First-principles data

Compound	Symmetry	Functional	Result
ordered Al2.5Ga0.5NAs2	Cm	PET-OMAD-S (machine-learned potential)	B0 83 GPa
YbCs2BrCl3	Immm	DFT (r2SCAN)	calculated density 4.034 g/cc; mean nearest-neighbor separation 2.912 angstrom; cell parameter a 5.324 angstrom; cell parameter along the b axis 5.584 angstrom; length of lattice vector c 17.31 angstrom; average Cl nearest-neighbor distance 2.681 angstrom